DFT results

| Formula | Space group | System | Theory | Result |
|---|---|---|---|---|
| Y₂PdCuAl₄ intermetallic | Amm2 | (010) face, film thickness 8.5 Å | DFT-r2SCAN | mean distance to the nearest neighbour 2.634 Å; distance between the film's outermost nuclei 6.404 Å; shortest distance between two atoms 2.513 Å |
| GaAl2BN4 | I-4 | - | DFT-PBEsol | formation energy -1.05 eV per atom |